Calculated properties

| Crystal | System | Theory | Remark | Absolute IR intensity A per cell (E-field perpendicular to the surface) [km/mol] |
|---|---|---|---|---|
| α-cristobalite SiO₂(101) with a single-silanol density of 4.9 nm⁻² | band of the Si-O stretch of O bonded to Ga and Si (mixed with the Ga-O stretch of O bonded to Ga and Si; one mode per cell) at the reacting site before the step Ga-O-H* + HfCl4 → Ga-O-HfCl3* + HCl (earlier: GaMe3 binds at O-H and loses Me as CH4, then H2O replaces the grafted group's Me with OH, releasing CH4 (twice)), cell area 1.6 nm² | r²SCAN+rVV10 | not checked against measurements | 89 |